Simulation summary

Pb3ZnSe4 (space group I-42m) by HISS → CBM effective mass 0.53 mₑ
PbGe2S2Se (space group Cmc21) by OFR2 → CBM effective mass 0.24 mₑ
PbZnSSe (space group P63mc) by PBEsol → CBM effective mass 0.80 mₑ
Al4BP5 (space group R3m) by TM (remark: doubtful) → CBM effective mass 0.22 mₑ
B3PAsSb (space group P3m1) by LDA → CBM effective mass 0.31 mₑ
CaMg3Se4 (space group Pm-3m) by TASK → CBM effective mass 0.34 mₑ
CsIBr2 (space group P6_3/mmc) by HSE06 → CBM effective mass 0.91 mₑ
RbLiSe (space group P-6m2) by WC → CBM effective mass 0.26 mₑ
InAl4BiSb4 (space group Cm) by PBEsol → CBM effective mass 0.05 mₑ
Au3NbSe2Te2 (space group Cmm2) by PBEsol → CBM effective mass 0.29 mₑ
AuPbAs (space group R3m) by HSE06 → CBM effective mass 0.10 mₑ
LiScC (space group F-43m) by r2SCAN → CBM effective mass 0.83 mₑ
Li2SiSSe2 (space group Cmc2_1) by PBEsol → CBM effective mass 0.52 mₑ
C2ZnN2S2 (space group P2_1/c) by LDA → CBM effective mass 0.88 mₑ
MgMoTeO6 (space group P312) by PBEsol+SOC (remark: doubtful) → CBM effective mass 1.50 mₑ
TiPdGe (space group F-43m) by LDA → CBM effective mass 1.14 mₑ
CsNbOBrCl3 (space group P1) by TPSS (remark: doubtful) → CBM effective mass 3.07 mₑ
Al3InAsSb3 (space group Cm) by EV93 → CBM effective mass 0.17 mₑ
Sr2MnZnO2S2 (space group Cm) by PBEsol → CBM effective mass 1.28 mₑ
Ba2Ga2TaNbO10 (space group P-1) by r2SCAN → CBM effective mass 1.01 mₑ
Ga3Al2As4Sb (space group Imm2) by WC → CBM effective mass 0.04 mₑ
Sc5AgS8 (space group F-43m) by PBEsol → CBM effective mass 0.60 mₑ
Al2AsSb (space group P3m1) by r2SCAN → CBM effective mass 0.13 mₑ
Na2TlBiBr6 (space group R3) by vdW-DF-C09 → CBM effective mass 1.20 mₑ